r2SCAN+SOC run on tetragonal Cu3Pt2 (space group #84), neutral Pt vacancy, 40-site supercell finished: density of states N(E) averaged over approximately EF ± 0.4 eV = 0.577 states/eV per atom
DFT (PBEsol) run on triclinic Pt3Co15Mo3NbTa2 (space group #1) finished: density of states N(E) averaged over approximately EF ± 0.4 eV = 0.842 states/eV per atom, spin polarization P close to the Fermi level = -8.96 %, maximum spin magnetic moment on a single atom = 0.523 Bohr magnetons, mixing energy relative to TaMoCo5Pt and NbMoCo5Pt in the P1 structure = 0.231 meV atom⁻¹
HSE06 hybrid DFT run on tetragonal SnGa4Pd3La2 (space group #115) finished: density of states N(E) averaged over approximately EF ± 0.4 eV = 0.441 states/eV per atom
r2SCAN meta-GGA run on rhombohedral Sn2Pd3Sc2(11-20) (space group #160), film 9.1 angstroms in thickness finished: calculated energy band gap = 0.00 eV
HSE06 hybrid DFT run on cubic Ir6Zr2B(111) (space group #225), film 9.3 angstroms in thickness finished: calculated energy band gap = 0.00 eV
r2SCAN+SOC run on Ta2Nb5 (space group C2/m), neutral Nb vacancy (next to 5 Nb and 3 Ta), 28-atom cell, Nb-rich (remark: doubtful: it includes the strain energy of another functional's geometry) finished: ΔEf = 2.98 eV
r2SCAN meta-GGA run on monoclinic AuAsO3(100) (space group #12), film 4.8 angstroms in thickness finished: ⟨dNN⟩ = 1.800 Å, slab thickness d between the centres of the outermost atoms = 4.029 Å, shortest interatomic distance = 1.676 Å
SOGGA run on PbPtHf, thin (110)-oriented layer, thickness ~11 Å, Sn replacing the outermost Pb atoms finished: calculated energy band gap = 0.00 eV
DFT-LDA run on tetragonal SnZnAg2Te4 (space group #121), Cu incorporated on the Zn sublattice, 1 in every 4 substituted (remark: doubtful: it includes the strain energy of another functional's geometry) finished: substitution energy E_sub = 0.69 eV
PET-OMat-S (machine-learned potential) run on orthorhombic Cu3Fe2Ni3 (space group #65) finished: formation enthalpy = 0.05 eV/atom
optPBE-vdW run on tetragonal SnNiRhLaAs (space group #129) finished: density of states N(E) averaged over approximately EF ± 0.2 eV = 0.624 states/eV per atom
r2SCAN meta-GGA run on WSiC2 (space group R3m), (11-20) surface, 7.7 Å film finished: density of states N(E) averaged over approximately EF ± 0.2 eV = 0.364 states/eV per atom
r2SCAN meta-GGA run on monoclinic MoNb2TaGe8 (space group #6), Al incorporated on the Ge sublattice (site 1 of 8), 1 in every 16 substituted finished: density of states N(E) averaged over approximately EF ± 0.4 eV = 0.493 states/eV per atom
r2SCAN meta-GGA run on rhombohedral AlAg4Mg3 (space group #166), neutral Ag vacancy (14-fold site), 32-site supercell finished: density of states N(E) averaged over approximately EF ± 0.4 eV = 0.272 states/eV per atom
HSE06 hybrid DFT run on delafossite AgAlO2 (space group R-3m), (10-10) surface, 5.0 Å film (remark: doubtful) finished: workfunction = 5.21 eV
HSE12 run on hexagonal In2PdIrMg4(11-20) (space group #187), film 11.5 angstroms in thickness finished: calculated energy band gap = 0.00 eV
r2SCAN meta-GGA run on monoclinic In7P2Sb5 (space group #8), Zn incorporated on the In sublattice (site 4 of 7), 1 in every 21 substituted finished: lattice constant a = 7.754 Å, unit-cell parameter b = 4.472 Å, lattice parameter c = 25.92 Å, average bond length at the dopant site (4 nearest neighbors) = 2.623 Å, lattice volume change on a per-atom basis = -1.456 %
MACE-MPA-0 (machine-learned potential) run on cubic Ni6CoFe (space group #225) finished: average volume per atom = 11.1 A^3/atom
DFT (PBEsol) run on Sc3Pt2Ag3 (space group P31m), neutral Ag-on-Pt antisite, 24-atom cell, from the pure elements finished: ΔEf = 1.79 eV
r2SCAN meta-GGA run on PdSeO3, H incorporated on the O sublattice (3-fold site) in a sheet, 1 in every 18 substituted finished: net spin magnetisation per cell = 1 Bohr magnetons, maximum spin magnetic moment on a single atom = 0.313 Bohr magnetons
DFT (PBEsol) run on 4H-Ge (space group #194), Zn on a lattice site (site 2 of 2), 1 in every 32 substituted finished: calculated HOMO-LUMO energy gap ΔEHL = 0.000 eV
MACE-MPA-0 (machine-learned potential) run on trigonal TaZr2Hf2S10 (space group #164), neutral S vacancy (site 2 of 5), 45-atom cell, μi = μi(pure element) (remark: doubtful: it includes the strain energy of another functional's geometry) finished: ΔEf = 2.27 eV
r2SCAN+rVV10 run on hexagonal Al5Co2 (space group #194), Ti incorporated on the Al sublattice (next to 6 Al and 6 Co), 1 in every 20 substituted finished: density of states N(E) averaged over approximately EF ± 0.4 eV = 0.278 states/eV per atom
r2SCAN+rVV10 run on monoclinic Mo2Zn3O9 (space group #11), H incorporated on the O sublattice (site 7 of 7), 1 in every 18 substituted (remark: doubtful: the result may have an error that comes from the set-up or the analysis) finished: maximum spin magnetic moment on a single atom = 0.453 Bohr magnetons
rVV10 run on trigonal Ti4HfTe10 (space group #164), Se incorporated on the Te sublattice (site 5 of 5), 1 in every 30 substituted finished: density of states N(E) averaged over approximately EF ± 0.4 eV = 0.545 states/eV per atom
HSE06 hybrid DFT run on monoclinic Cu2Ni3Co2 (space group #8) finished: calculated energy band gap = 0.00 eV
DFT (PBEsol) run on monoclinic CuRhSe4 (space group #10), Fe incorporated on the Cu sublattice, 1 in every 4 substituted (remark: doubtful: this method may have relaxed the cell to another structure than the given one) finished: substitution energy E_sub = 0.01 eV
BEEF-vdW run on monoclinic Al8Ag3Y3 (space group #12), Si incorporated on the Al sublattice (5-fold site), 1 in every 16 substituted (remark: doubtful: it includes the strain energy of another functional's geometry) finished: substitution energy E_sub = 0.22 eV
r2SCAN meta-GGA run on monoclinic Sr6N2OF3 (space group #12), neutral native N interstitial, 36-site supercell finished: largest atomic shift in the host crystal = 2.508 Å
MACE-MPA-0+D3(BJ) (machine-learned potential) run on monoclinic ScLuH2O2Se2 (space group #6) finished: mixing energy relative to LuHOSe and ScHOSe in the P21/m structure = 4.556 meV atom⁻¹
optPBE-vdW run on ZnCaBa, thin (110)-oriented layer, thickness ~11 Å, Eu replacing the outermost Ba atoms finished: density of states N(E) averaged over approximately EF ± 0.2 eV = 1.140 states/eV per atom, spin polarization P close to the Fermi level = 10.62 %, maximum spin magnetic moment on a single atom = 6.702 Bohr magnetons
r2SCAN meta-GGA run on rhombohedral Ga5N2PAs2 (space group #160) finished: lattice constant a = 3.662 Å, lattice parameter c = 45.05 Å